Calculated properties

At the r²SCAN level, Zn2Cr4CN (space group #164) (remark: without LO-TO splitting) shows a highest Γ-point phonon frequency of 706 cm-1.
According to LDA, MgPt5Al4 (space group P4/mmm) (remark: doubtful: it includes the strain energy of another functional's geometry) has a formation energy per atom of -0.94 eV atom⁻¹.